Calculated properties

## orthorhombic LiZn2BO4 (No. 31)
DFT (r2SCAN) results
formation energy: -2.1 eV per atom

## cubic Ba6RuTe2 (No. 225)
r2SCAN+rVV10 results
formation energy: -0.7 eV per atom

## Sn2Nb2O7 (C2/c)
DFT (r2SCAN) results
formation energy: -2.3 eV per atom

## Cs2Ni5Mn2Al2O14 (P-1)
r2SCAN+U+rVV10 results
formation energy: -1.8 eV per atom

## Ge2As2S6ClF (P-1)
HSE06+D3 results
formation energy: -0.5 eV per atom

## triclinic Li4Cu(C6H4O3N)4(OH)·3H2O (No. 1)
r2SCAN+D4 results
formation energy: -0.5 eV per atom

## Ac6MoO12 (R-3)
DFT (r2SCAN) results
formation energy: -3.4 eV per atom

## tetragonal CaPt3P (No. 129)
DFT-PBEsol results
formation energy: -0.9 eV per atom

## Er6MnAl5O18 (P21)
r2SCAN0 results
formation energy: -3.6 eV per atom

## monoclinic Cs5Ge3 (No. 5)
DFT (r2SCAN) results
formation energy: -0.2 eV per atom

## tetragonal Fe2Co4IrPt8Al (No. 123)
DFT (r2SCAN) results
formation energy: -0.3 eV per atom

## orthorhombic Ti5Ge4 (No. 62)
DFT (r2SCAN) results
formation energy: -0.7 eV per atom